DFT results

| compound | symmetry | system | theory | remark | result |
|---|---|---|---|---|---|
| single Co adatom on a 1-ML pseudomorphic Cu overlayer on Ru(0001) | - | - | r²SCAN+rVV10 | functionals disagree on its spin; the added element's arrangement is assumed | hcp-site energy referenced to the fcc site 0.013 eV |
| monoclinic HfO2 | - | H_i-Nb_Hf associate, charge state 0 | DFT-r2SCAN | such values missed their lab check | initial-state chemical shift of the oxygen 1s binding energy, referenced to the perfect host, for the atom with the 3rd highest value among 3 distinct kinds located 1.9 Å from the centre of the defect 0.08 eV; initial-state O 1s core-level binding energy shift relative to the pristine crystal for an atom 1.9 Å from the defect center (2nd highest value among 3 inequivalent site types at that distance) 0.24 eV; initial-state O 1s BE shift vs. pristine bulk (one atom at 1.9 Å from the defect center, highest-valued of 3 distinct environments there) 0.51 eV; O 1s XPS binding energy shift from the pristine host (initial-state approximation, one atom 2.1 Å away from the defect center) 0.07 eV; O 1s XPS binding energy shift from the pristine host (initial-state approximation, one atom 2.8 Å away from the defect center) 0.10 eV; initial-state EB(defective) − EB(pristine) for O 1s, averaged over 2 atoms 2.9 Å from the defect center -0.01 eV |
| zincblende ZnS | - | v_S-Na_Zn associate, charge -1, atom: Zn with 3 S at 2.36 to 2.45 Å, 2 Zn at 3.00 Å and 1 Na at 3.15 Å, 1.9 Å from the defect | DFT-r2SCAN | - | ground-state Bader charge of Zn 0.60 e; change in Zn Bader charge relative to the perfect crystal -0.34 e |
| non-crystalline Ga-Zn oxide of metal composition Ga:Zn = 1:1 | - | O atom (bonded to 1 Ga and 3 Zn; 3.18 Å from the defect) at an O vacancy holding one H (charge +1; as H on metal; the missing O was bonded to 3 Ga; nearest metals Ga at 1.9 Å, Ga at 2.4 Å, Ga at 2.8 Å, Zn at 2.9 Å and Zn at 3.4 Å) | HSE06 on r²SCAN geometries | such values missed their lab check; a learned potential made the glass | ¹⁷O NMR quadrupolar coupling parameter C_Q 4.42 MHz |
| stibnite Sb2S3 | - | O_i, each chemical potential set to the energy per atom of the pure element | rev-vdW-DF2 with HSE06 band edges | a lower state may be missing; not checked against measurements | defect formation energy with EF halfway between the VBM and CBM -1.17 eV; stable charge state q at midgap EF -2 e |
| B4C | Cm | Cl_C, site 2a, first coordination shell 4 × B, average site–B distance 1.56 Å | DD-RSH-CAM | - | (+3/+2) triple donor level above the valence band 1.91 eV; (+3/+2) triple donor level below the conduction band 2.11 eV |
| amorphous In-Ga-Zn oxide (In:Ga:Zn = 2:1:3) | - | O atom (bonded to 2 In and 1 Ga; 2.89 Å from the defect) at interstitial H (charge -1; as H on metal; nearest metals Zn at 1.6 Å, In at 1.9 Å, Zn at 2.4 Å, Zn at 2.5 Å and Ga at 2.9 Å) | HSE06 on r²SCAN geometries | such values missed their lab check; a learned potential made the glass; usually not the lowest form at this charge | ¹⁷O NMR quadrupolar coupling parameter C_Q 6.09 MHz |
| [Rh(C5H7O2)(H2O)4]²⁺(aq) | - | octahedral, singlet, ligand bound by 2 carbonyl O; ligand, in any protonation state: acetylacetonate | ωB97M-V/SMD//B3LYP-D4 with no outer waters | - | HOMO energy level (E_HOMO) -9.382 eV; E_LUMO (possibly a diffuse state) -0.273 eV; continuum-model energy of solvation -860.4 kJ/mol; μ about the COM 10.53 D |
| fluorinated β-Ga2O3(010), with 2.9 terminal F and 8.7 bridging F per nm² | - | reacted SiMe3Cl (split into C3H9Si (on F) and Cl (on Ga)), coverage 0.73 per nm² | r²SCAN on r²SCAN+rVV10 geometries | the surface is metastable, as it has a lower form; other products may be lower | adsorbate-induced VL shift vs. the surface before adsorption -0.86 eV |
| surface-hydroxylated anatase TiO2(001) (4.7 OH_t/nm²) | - | surface Ti atom (bonded to 5 O and H; 1.7 Å below the adsorbate-free surface's top heavy atom) beside intact adsorbed trisilylamine, areal coverage of 0.78 per square nanometer | PBEsol ΔSCF on r²SCAN+rVV10 geometries | its lab check passed, but had no case like this; the real surface's full reconstruction is left out; less sure for a transition metal in a compound | Ti 2p3/2 chemical shift referenced to the substrate's own Ti 2p3/2 line -0.07 eV |
| first transition state in the aqueous cleavage of the Si-O bond of Si(CH3)2(OH)-OSiH3 (a cluster model of a low-k organosilicate) by F⁻ with NH4⁺ | - | 3 further explicit waters, etchant at 1 mol/L, its parts already together, associative path; at this point: Si-F forms | ωB97M-V/SMD//B3LYP-D4 | - | bond order (Wiberg) of the Si–O linkage to the departing fragment 0.59; IAO partial charge of the central Si 1.68 e; IAO partial charge of the leaving oxygen atom -1.01 e; Si-F WBO (bond being formed) 0.20 |
| bare α-Al2O3(1-102) | - | etch step *AlCl2 + HCl(g) → *AlCl2-Cl + H (on 1 Cl) (HCl splitting its H-Cl bond; once the site has reacted with 2 HCl), 1.22 nm² cell | r²SCAN+rVV10 | not checked against measurements | reactant adsorption energy (negative if bound) -0.73 eV |
| antiferrodistortive SrTiO3 | - | Mg_Ti-F_O associate, charge 0, spin 1/2, on the O site with 4 Sr and 2 Ti at a mean 2.49 Å, about C1 symmetry, nucleus: Ti with 6 O at 1.85 to 2.09 Å, 2.02 Å from the atom with the most spin | DFT-HSE06 | this charge is never the stable one; some of the distortion may be the host's own | ⁴⁷Ti principal hyperfine coupling constant (smallest in magnitude) 3.28 MHz; intermediate-magnitude principal value of the ⁴⁷Ti hyperfine tensor 4.00 MHz; principal titanium-47 hyperfine parameter of greatest magnitude 4.26 MHz; a_iso^core(⁴⁷Ti) -1.57 MHz |
| amorphous InGaZnO4 with 6.9 OH per nm² | - | band of the Hf-O stretch of OH bonded to Hf and In (one mode per cell) at the reacting site before the step O-HfCl3* + H2O → O-HfCl2(OH)* + HCl (earlier: HfCl4 binds at O-H and loses Cl as HCl), 1.2 nm² cell | DFT-PBEsol | such values missed their lab check in r2SCAN+rVV10; one small patch, and a learned potential made the glass; other bonds also changed, which the equation doesn't show | harmonic wavenumber 609 cm⁻¹ |
| MFM capacitor at V = 0 (film: Pca21 ZrO2 (001), both electrodes: Mo (110)) | - | 8 cation planes thick, bcc Mo strained to fit the film, abrupt single-domain model, polarization counted from cubic fluorite, with 1 O removed for each outermost cation at its top interface, polarized away from the top interface | r²SCAN+rVV10 | not checked against measurements | change in the top electron barrier on going from the stoichiometric to the off-stoichiometric interface -0.21 eV |
| the gas-phase abstraction Pt(CH3)2(CO)2 + O → Pt(CH2)(CH3)(CO)2 + OH | - | - | transition-state theory with Eckart tunneling on ωB97M-V//ωB97X-D3(BJ) | not checked against measurements | base-10 logarithm of the high-pressure-limit probability of reaction per collision at 100 °C -3.7; base-10 logarithm of the high-pressure-limit probability of reaction per collision at 200 °C -3.6; base-10 logarithm of the high-pressure-limit probability of reaction per collision at 300 °C -3.4; base-10 logarithm of the high-pressure-limit probability of reaction per collision at 400 °C -3.3 |